Simulation summary

## Ir(111)-(2×2) with 0.25 ML of O in fcc sites, surface Ir atom (bonded to 9 Ir, and to As of the adsorbate; 1.2 Å below the adsorbate-free surface's top heavy atom) beside intact adsorbed AsH3, θ = 0.98 nm⁻²
r²SCAN on r²SCAN+rVV10 geometries results
atoms-in-molecules (AIM) charge on Ir in the ground state: -0.14 e
Ir Bader charge (core-hole state, incl. hole charge): -0.28 e